Computed values

With r2SCAN molecular dynamics, we obtain for one impact of a neutral 15 eV Ar atom on bare amorphous InGaZnO4 (normal impact, aimed 0.1 Å from the top In atom, perpendicular distances of the path 1.69 Å to O level with the top and 0.10 Å to In 1.2 Å below the top, slab temperature 0 K) (remark: one trajectory, not a mean; a learned potential made the glass) a residual kinetic energy of the retained atoms when the run ends at 218 fs of 3.57 eV, a potential energy change at the end of the simulation (218 fs) of 5.20 eV and an energy dissipated by the damping representing the surrounding solid by the end of the 218 fs run of 0.56 eV.
With r2SCAN molecular dynamics, we obtain for one impact of a neutral 50 eV Ar atom on β-Si3N4(0001) with 6.0 nm⁻² surface Si–H species and 6.0 nm⁻² NH (normal incidence, impact parameter 0.10 Å to H (0.6 Å above the top) and 0.53 Å to N (0.2 Å below the top), slab at 0 K) (remark: one trajectory, not a mean) a residual kinetic energy of the retained atoms when the run ends at 260 fs of 7.46 eV, a potential energy change at the end of the simulation (260 fs) of 17.81 eV and an energy dissipated by the damping representing the surrounding solid by the end of the 260 fs run of 18.96 eV.